Calculated properties

According to WC, a (110) slab of orthorhombic ordered Ba₀.₅Ca₀.₅Si₂ (#20) (thickness t = 19.5 Å) (remark: doubtful: it includes the strain energy of another functional's geometry) has a specific surface energy of 0.79 J m-2. According to SevenNet-l3i5 (machine-learned potential), rhombohedral Al₅Co₂IrNi₂ (#160) has an elastic constant C44 of 42.92 GPa and a Hill-averaged Poisson ratio of 0.374. According to r2SCAN+rVV10, orthorhombic ordered NiGe₀.₅Si₀.₅ (#26) has an electronic DOS in a window of about ±0.2 eV centered on the Fermi energy of 0.285 states/eV per atom. At the MACE-MPA-0 (machine-learned potential) level, the Ni(Al) defect in rhombohedral ordered Ga₀.₅Al₀.₅P (#160) (site fraction 1/7) shows an energy of substitution of 1.09 eV.